Calculated properties

With vdW-DF-cx, we obtain for indium phosphide (+5.4% shear strain between [001] and [110]) an energy relative to the unstrained cell of 9.643 meV/atom and a shear stress of 2.180 GPa. Calculations on LiZrPtGa (space group F-43m) (+3% biaxial strain in the (001) plane) with SCAN+rVV10 yield an energy relative to the unstrained cell of 16.56 meV/atom and a mean in-plane stress, positive in tension of 5.945 GPa. Calculations on L10 CuAu (space group P4/mmm) (-2.4% uniaxial strain along [001], other dimensions held) with EAM (force field) yield an energy relative to the unstrained cell of 3.032 meV/atom and a uniaxial stress, positive in tension of -2.778 GPa. Calculations on CoPdAgIn (space group Pmmm) (+1.5% shear strain between [001] and [010]) with CHGNet 0.3.0 (machine-learned potential) (remark: doubtful: it relaxed to a cell whose proportions differ from the given one's by over 8%) yield an energy relative to the unstrained cell of 0.555 meV/atom and a shear stress of 0.750 GPa. Calculations on monoclinic HfCd2O4 (space group C2/m) (+1.5% biaxial strain in the (001) plane) with r2SCAN meta-GGA yield an energy relative to the unstrained cell of 2.601 meV/atom and a mean in-plane stress, positive in tension of 1.988 GPa. Calculations on MgCu2Ga (space group P4/mmm) (+1.2% shear strain between [100] and [001]) with SevenNet-l3i5 (machine-learned potential) (remark: doubtful: it relaxed to a cell whose proportions differ from the given one's by over 8%) yield an energy relative to the unstrained cell of 0.225 meV/atom and a shear stress of 0.418 GPa. With r2SCAN meta-GGA, we obtain for cubic ordered Ga0.25Al0.75As (space group P-43m) (-3% biaxial strain in the (001) plane) an energy relative to the unstrained cell of 16.71 meV/atom and a mean in-plane stress, positive in tension of -4.026 GPa. Calculations on rock-salt scandium nitride (+1.5% uniaxial strain along [111]) with r2SCAN meta-GGA yield an energy relative to the unstrained cell of 3.364 meV/atom and a uniaxial stress, positive in tension of 6.335 GPa.